{"compound": "dissociation of adsorbed SiH₄ into adsorbed SiH₃ and H on the Si-terminated C54-TiSi₂(111) surface precovered with 4.4 CH₃CH(CH₃)O/nm²", "system": "in-plane cell area 1.36 nm²", "method": "rev-vdW-DF2", "remark": "this method missed its lab check on clean surfaces' barriers; the layer has a lower arrangement that the search missed; the surface itself rearranges; counts from the reactant's rearranged layer; the top may be too high, as its layer is in a higher form than the reactant's; the search may have missed a lower arrangement of the layer; the clean surface's value is doubtful; it binds differently on the clean surface", "energy of the transition state less that on the clean surface, both relative to the gas [eV]": 0.88}
{"compound": "diamond cubic Si", "space_group": "Fd-3m", "system": "interstitial B, net spin 0 μB at charge +1 and 1 μB at charge 0", "method": "HSE06", "remark": "one charge is never the lowest (negative U); such energies were too low in their lab check", "vertical photoionization energy (electron release from charge 0) [eV]": 0.87, "vertical emission energy if radiative (hole capture at charge 0) [eV]": 0.26}